amorphous phase of In-Ga-Zn-O with 1:1:4 cation stoichiometry, O atom (of a hydroxyl; neighbours Zn at 1.97 Å (which has 5 O), Zn at 2.07 Å (5 O), Zn at 2.09 Å (5 O); H at 0.970 Å; 0.97 Å from the defect) at interstitial H (charge +1; as a hydroxyl; nearest metals Zn at 2.4 Å, Zn at 2.4 Å, Zn at 2.5 Å, Zn at 2.7 Å and In at 2.7 Å) by HSE06 on r2SCAN geometries (remark: such values missed their lab check; a learned potential made the glass) -> quadrupole coupling C_Q of ¹⁷O -6.14 MHz, field-gradient asymmetry η 0.46
dissociation of surface-bound SiI₃OC(CH₃)(CHC(CH₃)(O)) into surface-bound acetylacetonate (acac) and SiI₃ on Ni/Si-terminated NiSi(010) (axes b < a < c), acac: acetylacetonate by harmonic transition-state theory on rev-vdW-DF2 (remark: this method missed its lab check on barriers; a lower, chelated state may have been missed; it probably has a faster way to split; only an estimate, as no saddle converged) -> log10 of the forward rate constant in s⁻¹ (200 °C) 11.7, log10 of the forward rate constant in s⁻¹ (300 °C) 12.0, log10 of the forward rate constant in s⁻¹ (400 °C) 12.3
diamond cubic silicon, Zn–Sn complex (Zn_Si–Sn_Si), M_tot = 0 μ_B at q = 0, M_tot = 1 μ_B at q = -1 by DFT-HSE06 -> mass-weighted displacement ΔQ between the charge states (0/-1) 1.38 amu^½ Å, largest displacement of an atom between the charge states (0/-1) 0.07 Å
amorphous phase of In-Ga-Zn-O with 3:1:1 cation stoichiometry, interstitial H (charge -1) by DFT-r2SCAN (remark: not checked against measurements; a learned potential made the glass; with the core hole its sign may differ; some sites aren't minima in HSE06; some sites include a lasting rearrangement of the glass; most sites probably have a lower form) -> scatter (1σ) of the initial-state O 1s binding-energy shift (among 32 sites, each averaged over the O within 4 Å of the defect, relative to the same atoms without it) 0.07 eV
zinc-doped γ-InSe, R3m, with Zn substituting for 3.12% of the In atoms (5.3×10²⁰ /cm³), bulk layered material, dopants in the neutral charge state, periodically repeated, on the site beside 3 Se and 1 In below the midplane of its layer (along z), pristine-host r2SCAN+rVV10 cell, 3m point symmetry, without SOC by LAK on r2SCAN+rVV10 geometries (remark: the same calculation in HSE06 missed its lab check; another form is close in energy, and other methods may prefer it) -> rise of the absorption edge 0.519 eV, optical effective mass of the holes 0.576 m_e, unscreened plasma energy 1.13 eV
Si0.5Ge0.5(100), with OH on each dimer's Si and H on its Ge, on alternate sides of the row, gain peak (mostly the symmetric C-H stretch of CH3 bonded to Si; the higher in wavenumber of 2 such) in the infrared difference spectrum (after less before, reacting groups only, field normal to the surface, 20 cm-1 line width) of the step O-H* + SiMe3(NMe2) → O-SiMe3* + HNMe2, 1.2 nm² cell by r2SCAN+rVV10 (remark: not checked against measurements; one random arrangement of the alloy; the product may have lower forms) -> infrared intensity gained (per cell, as that of one line of the same height) 2.1 km/mol
MoCl₅* → MoCl₄* + Cl* on Mo₃Si(110), Si-terminated, 3.0 N(CH₃)₂ nm⁻² precoverage, simulation cell of 1.35 nm² in the surface plane by rev-vdW-DF2 (remark: this method missed its lab check on clean surfaces' barriers; the layer rearranges into a higher form than its reference, and a lower one may exist) -> activation barrier from the adsorbed reactant 0.19 eV, energy of the transition state relative to the gas-phase reactant -2.95 eV, energy of the transition state less that on the clean surface, both relative to the gas 0.58 eV
lone In adatom at a square-microfaceted A step on Al(111) by RPBE (remark: the same calculation in r2SCAN+rVV10 missed its lab check on metal adatoms) -> adsorption energy at the step's foot, from the free atom (negative if bound) -2.307 eV
amorphous phase of In-Ga-Zn-O with 1:3:2 cation stoichiometry, O atom (neighbours Zn at 1.98 Å (which has 5 O), In at 2.05 Å (5 O), In at 2.14 Å (6 O), In at 2.21 Å (6 O)), defect-free quenched configuration #6, spectral broadening 1 eV, measured ZnO peak used as the energy calibration standard by LAK with a full core hole on r2SCAN geometries (remark: such values missed their lab check; a learned potential made the glass) -> onset of the O K-edge absorption (where the cross-section reaches 0.25 Mb) 532.06 eV, centroid of the O K-edge absorption (over 528 to 548 eV) 538.61 eV, peak energy of the O K-edge absorption (1st of 3 peaks) 533.9 eV, peak energy of the O K-edge absorption (2nd of 3 peaks) 537.7 eV, peak energy of the O K-edge absorption (3rd of 3 peaks) 540.4 eV
fluorinated bixbyite-phase Y₂O₃(111), surface F density 9.3 nm⁻², etch step *YF2 + *O + HF(g) + H2O(g) → *YF2-F + *O-H + H2O(g) (HF splitting its H-F bond over YF2 and O, with H2O as the proton's relay), before the step the site Y has bonds of 2.20, 2.22, 2.28 and 2.33 (to O) and 2.29 and 2.38 Å (to F), 1.94 nm² slab cell by r2SCAN+rVV10 (remark: the surface has many forms, and lower ones may exist) -> length of the new Y-F bond in the product 2.09 Å, length of the new O-H bond in the product 0.99 Å
the gas-phase ligand exchange Ir(acac)(cod) + SiH(CH3)3 → IrH(cod) + Si(CH3)3(OC(CH3)(CHC(CH3)(O))), acac: acetylacetonate, cod: 1,5-cyclooctadiene by PBE0-D3(BJ) on a saddle from the learned potential OrbMol-v2 (remark: not checked against measurements; DFT didn't confirm this saddle) -> transition-state electronic energy relative to the separated reactants (singlet path, step 1 of 2) -1.6 kJ/mol
bare (111)-oriented Ir, band of the umbrella of CH3 bonded to Ir (one mode per cell) at the reacting site before the step Me* → CH2* + H* (earlier: Me is adsorbed alone), lateral cell size 1.0 nm² by r2SCAN+rVV10 (remark: such values missed their lab check in r2SCAN+rVV10) -> harmonic wavenumber 1201 cm-1, harmonic wavenumber with D in place of H 913 cm-1